Computed values

Calculations on a C atom (in C8H19N2OW; bonded to 3 H and C; one of 6 alike) of the adsorbed product of the step O-W(NtBu)2(NMe2)* + H2O → O-W(NtBu)2(OH)* + HNMe2 (earlier: W(NtBu)2(NMe2)2 binds at O-H and loses NMe2 as HNMe2) on a-InGaZnO4 (6.9 OH/nm²) (at a coverage of 0.86/nm²) with HSE06 ΔSCF on r²SCAN+rVV10 geometries (remark: its lab check passed, but had no case like this; one small patch, and a learned potential made the glass; the surface is metastable, as it has a lower form; the product may have lower forms) yield a C 1s BE (vs. E_vac of the adsorbate-free surface, one-point calibration to experiment) of 289.61 eV. Calculations on a C atom (bonded to H and 2 C, and to Cu of the surface; one of 2 alike) of intact adsorbed tricarbonyl(1,3-cyclohexadiene)ruthenium on pristine copper (111) substrate (at a coverage of 1.14/nm²) with r²SCAN ΔSCF on r²SCAN+rVV10 geometries (remark: not checked against measurements; partly dissociated, with a bond stretched by over 18%; at best metastable, as a reacted form is lower) yield a core-level C 1s binding-energy shift (relative to C bonded to H, 2 C and Ru in gaseous Ru(chd)(CO)3, a mean over 2 such atoms, after adding the adsorbate-free surface's work function) of -1.92 eV, an initial-state part of the C 1s shift (relative to C bonded to H, 2 C and Ru in gaseous Ru(chd)(CO)3, a mean over 2 such atoms, after adding the adsorbate-free surface's work function) of 0.66 eV and a final-state (screening) part of the C 1s shift (relative to C bonded to H, 2 C and Ru in gaseous Ru(chd)(CO)3, a mean over 2 such atoms, after adding the adsorbate-free surface's work function) of -2.58 eV.